First-principles data

1. gaseous Zn(iPr)2, name: diisopropylzinc: ωB97X-D3(BJ) zero-point energy 5.071 eV
2. elementary step TiNI₂* + H* → TiNI* + HI* on N/Ti-terminated TiN(100): harmonic transition-state theory on optB88-vdW//rev-vdW-DF2 (remark: the same calculation in rev-vdW-DF2 missed its lab check on barriers; a lower minimum than the products' lies just after the saddle; only an estimate, as no saddle converged) log10 of the backward rate constant in s⁻¹ (300 °C, per site at unit coverages) 13.1
3. ScAl7N8 (space group Cm), Mg on Sc's site, an ordered alloy, with the pure elements as reservoirs: HSE06 hybrid DFT (remark: a hybrid suits this metal reservoir poorly; not checked against measurements) formation energy with Fermi level in mid gap 2.02 eV, most stable charge with Fermi level in mid gap -1 e, formation energy with Fermi level at valence band top (charge 0) 3.86 eV, formation energy with Fermi level at valence band top (charge -1) 4.71 eV
4. In,Nb co-doped antipolar orthorhombic Pbca HfO₂ with 12.5% In and 12.5% Nb on the cation sites, stress-free, one quasi-random Hf24In4Nb4O64 cell: DFT (PBEsol) (remark: not checked against measurements) energy relative to the polar Pca21 phase -13.1 meV per formula unit
5. pair of neutral Cr atoms in vacuum, lowest electronic state found, head-on collision, by centre-of-mass energy: scalar-relativistic r2SCAN (remark: not checked against measurements) distance of closest approach (at 1 eV) 1.485 Å, distance of closest approach (at 3 eV) 1.374 Å, distance of closest approach (at 10 eV) 1.231 Å, distance of closest approach (at 30 eV) 1.074 Å, distance of closest approach (at 100 eV) 0.871 Å, distance of closest approach (at 300 eV) 0.686 Å
6. amorphous gallium zinc oxide with an atomic Ga:Zn ratio of 1:2, Zn atom (bonded to 4 O; 3.41 Å from the defect) at an O vacancy (charge +2; the missing O was bonded to 4 Zn; nearest metals Zn at 2.1 Å, Zn at 2.4 Å, Zn at 2.5 Å, Zn at 2.9 Å and Ga at 3.0 Å): r2SCAN meta-GGA (remark: not checked against measurements; a learned potential made the glass; includes a lasting rearrangement of the glass; without the cell's charged background, about 0.2 eV higher per unit of positive charge; with the core hole its sign may differ) initial-state Zn 1s binding-energy shift (relative to its element's mean in the defect-free film) -0.12 eV, initial-state Zn 1s binding-energy shift (relative to the same atom without the defect) 0.18 eV
7. gas-phase dissociative electron attachment e⁻ + SnMe3(OAc) → SnMe2(OAc) + CH3⁻: B2GP-PLYP-D3(BJ)//ωB97X-D3(BJ) (remark: not checked against measurements) thermochemical threshold energy at 0 K 2.97 eV
8. gas-phase reaction Te(iPr)2 → Te(iPr) + iPr: a collision-limit estimate on CCSD(T)//PBE0-D3(BJ) (remark: not checked against measurements) log10 of an upper bound on the high-pressure rate constant in s⁻¹ (200 °C) -3.1, log10 of an upper bound on the high-pressure rate constant in s⁻¹ (300 °C) 1.0, log10 of an upper bound on the high-pressure rate constant in s⁻¹ (400 °C) 3.9